We ran hybrid DFT (HSE06) on the point defect Cᵢ in monoclinic ZrO₂ (charge -1, spin 1/2, about C1 symmetry, nucleus: Zr with 7 O at 2.05 to 2.34 Å and 1 C at 2.47 Å, 2.47 Å from the atom with the most spin) (remark: this charge is never the stable one) and found that its N_f↑ − N_f↓ in the atom's PAW sphere is 0.002 electrons.